Calculations on the band of the O-H stretch of hydrogen-bonded OH bonded to Si (the lower in wavenumber of 2 such; one mode per cell) at the reacting site after the step O-H* + SiMe3(OEt) → O-SiMe2(OEt)* + CH4 on α-cristobalite SiO2(101) with a single-silanol density of 4.9 nm⁻² (lateral cell size 1.6 nm²) with PBEsol (remark: the product may have lower forms) yield an average length of the stretching bonds of 0.997 Å.